First-principles data

r2SCAN meta-GGA run on Cl diffusion along the Σ11 (332)[1-10] symmetric tilt grain boundary in fcc Cu (remark: this method missed its lab check) finished: segregation energy from its most stable site in bulk Cu (negative if bound) = -0.96 eV